Simulation summary

YSc4In3N8 [Cm, monoclinic], carbon substituting for nitrogen (CN) (site 7 of 8), 1 out of 16 | SOGGA | total magnetization of the cell 0.941 μB | largest local magnetic moment (spin contribution) 0.202 μB
YSc2InN4 [Cmmm, orthorhombic], cadmium substituting for indium (CdIn), 1 out of 6 | r2SCAN+D3(BJ) | total magnetization of the cell 1 μB | largest local magnetic moment (spin contribution) 0.158 μB
In3Al3P5Sb [Cm], neutral P vacancy (site 1 of 5), 36-atom cell | r2SCAN+D3(BJ) (remark: doubtful) | total magnetization of the cell 0.500 μB | largest local magnetic moment (spin contribution) 0.063 μB
Ba2CoSi2O7 [C2/c, monoclinic], neutral hydrogen interstitial defect (H_i), 24 atoms per supercell | PBEsol+SOC | total magnetization of the cell 4.994 μB | largest local magnetic moment (spin contribution) 2.492 μB | maximum absolute m_orb over all atomic sites 0.192 μB
low-pressure Mg3BN3, iron substituting for magnesium (FeMg) (4-fold site), 1 out of 18 | r2SCAN | total magnetization of the cell 4 μB | largest local magnetic moment (spin contribution) 3.415 μB
Mg2C [Fm-3m], Pd substituting for Mg, 1 in 32 | PBEsol (remark: doubtful: the moment doesn't fit the electron count, so bands are partly filled on this k-mesh) | total magnetization of the cell 1.052 μB | largest local magnetic moment (spin contribution) 0.210 μB
GdCu4In [F-43m], neutral Gd vacancy, 24-atom cell | LDA (remark: doubtful) | total magnetization of the cell 21.26 μB | largest local magnetic moment (spin contribution) 6.925 μB
ordered Ga0.4Al0.6P0.2As0.8 [Imm2, orthorhombic], neutral aluminum on the arsenic site (AlAs) (site 2 of 4), 30 atoms per supercell | r2SCAN+D3(BJ) (remark: doubtful: the moment doesn't fit the electron count, so bands are partly filled on this k-mesh) | total magnetization of the cell 0.925 μB | largest local magnetic moment (spin contribution) 0.135 μB
BeSe [P-3m1, trigonal], arsenic substituting for selenium (AsSe), 1 out of 18 | rVV10 (remark: doubtful: the moment doesn't fit the electron count, so bands are partly filled on this k-mesh) | total magnetization of the cell 0.554 μB | largest local magnetic moment (spin contribution) 0.093 μB
K2NaCoN6O12 [Fm-3, cubic], neutral cobalt on the nitrogen site (CoN), 44 atoms per supercell | optB88-vdW | total magnetization of the cell 2.001 μB | largest local magnetic moment (spin contribution) 1.328 μB
HfCl2Br2 [P2/c, monoclinic], selenium substituting for bromine (SeBr), 1 out of 12 | PBEsol | total magnetization of the cell 1 μB | largest local magnetic moment (spin contribution) 0.861 μB
CaCoOS [Cmc21, orthorhombic], neutral hydrogen interstitial defect (H_i), 32 atoms per supercell | PBEsol (remark: doubtful: the moment doesn't fit the electron count, so bands are partly filled on this k-mesh) | total magnetization of the cell 0.798 μB | largest local magnetic moment (spin contribution) 1.801 μB
Co5CuAl6 [Cmmm, orthorhombic], manganese substituting for cobalt (MnCo) (site 3 of 3), 10% Mn-doped | PBEsol (remark: doubtful) | total magnetization of the cell 0.733 μB
benitoite-type BaSi4O9, rhenium substituting for silicon (ReSi) (4-fold site), 1 out of 8 | PBEsol | total magnetization of the cell 1 μB | largest local magnetic moment (spin contribution) 0.484 μB
TlSbP2S6 [P21], Cd substituting for Tl, 1 in 4 | r2SCAN | total magnetization of the cell 1 μB | largest local magnetic moment (spin contribution) 0.326 μB
ordered Ga0.25Al0.75As [Cm, monoclinic], germanium substituting for gallium (GeGa) (site 1 of 2), 1 out of 4 | LDA (remark: doubtful) | total magnetization of the cell 0.001 μB | largest local magnetic moment (spin contribution) 0.000 μB
2H-MoTe2, copper substituting for molybdenum (CuMo), 1 out of 8 | r2SCAN (remark: doubtful) | total magnetization of the cell 1 μB | largest local magnetic moment (spin contribution) 0.223 μB
CuAl2O4 [I41/amd, tetragonal], zinc substituting for copper (ZnCu), 1 out of 4 | HSEsol | total magnetization of the cell 3 μB | largest local magnetic moment (spin contribution) 0.813 μB
scheelite-type YVO4 [I41/a], Ru substituting for V, 1 in 4 | r2SCAN | total magnetization of the cell 1 μB | largest local magnetic moment (spin contribution) 0.513 μB
ilmenite-type ZnTiO3, yttrium substituting for titanium (YTi), 1 out of 8 | PBEsol+U (remark: doubtful: the moment doesn't fit the electron count, so bands are partly filled on this k-mesh) | total magnetization of the cell 0.747 μB | largest local magnetic moment (spin contribution) 0.063 μB
ordered ZnSe0.75Te0.25 [Pmm2, orthorhombic], bismuth substituting for tellurium (BiTe), 1 out of 4 | r2SCAN+D3(BJ)-ATM (remark: doubtful: the moment doesn't fit the electron count, so bands are partly filled on this k-mesh) | total magnetization of the cell 0.778 μB | largest local magnetic moment (spin contribution) 0.178 μB
ordered Sn0.0625Ge0.75Si0.1875 [P3m1, trigonal], arsenic substituting for silicon (AsSi) (site 2 of 3), 1 out of 9 | r2SCAN+rVV10 (remark: doubtful) | total magnetization of the cell 0.346 μB | largest local magnetic moment (spin contribution) 0.028 μB
In2MnTeO8 [Cmmm, orthorhombic], thallium substituting for indium (TlIn), 25% Tl-doped | r2SCAN | total magnetization of the cell 6 μB | largest local magnetic moment (spin contribution) 2.660 μB
NbTeBr3 [P2/c], neutral Nb-on-Te antisite, 40-atom cell | HSE06+D3(BJ) | total magnetization of the cell 1 μB | largest local magnetic moment (spin contribution) 0.864 μB
PbFe2P4O14 [P-1, triclinic], neutral lead on the iron site (PbFe) (site 2 of 2), 42 atoms per supercell | r2SCAN+rVV10 (remark: not the ground state) | total magnetization of the cell 16 μB | largest local magnetic moment (spin contribution) 4.108 μB
CoCNO2H5Cl2 [C2/c], neutral N vacancy, 48-atom cell | rVV10 | total magnetization of the cell 11 μB | largest local magnetic moment (spin contribution) 2.416 μB
Y2Se2Te [Immm, orthorhombic], phosphorus substituting for tellurium (PTe), 1 out of 7 | r2SCAN | total magnetization of the cell 1 μB | largest local magnetic moment (spin contribution) 0.634 μB
Rb2Li2ThO4 [C2/m, monoclinic], tantalum substituting for thorium (TaTh), 25% Ta-doped | PBEsol (remark: doubtful: the moment doesn't fit the electron count, so bands are partly filled on this k-mesh) | total magnetization of the cell 0.778 μB | largest local magnetic moment (spin contribution) 0.047 μB
wurtzite MgTe, iron substituting for magnesium (FeMg), 1 out of 24 | LDA | total magnetization of the cell 3.998 μB | largest local magnetic moment (spin contribution) 3.194 μB
Mg2Cd4SeTe5 [P3m1], As substituting for Te (site 1 of 5), 1 in 15 | PBEsol (remark: doubtful) | total magnetization of the cell 0.403 μB | largest local magnetic moment (spin contribution) 0.075 μB
Cu3Nb2O8 [P-1, triclinic], barium substituting for niobium (BaNb), 1 out of 4 | PBEsol+U (remark: not the ground state; doubtful) | total magnetization of the cell 1 μB | largest local magnetic moment (spin contribution) 0.674 μB
Ca2LaTaO6 [R-3, rhombohedral], molybdenum substituting for tantalum (MoTa), 1 out of 7 | optB88-vdW | total magnetization of the cell 1 μB | largest local magnetic moment (spin contribution) 0.655 μB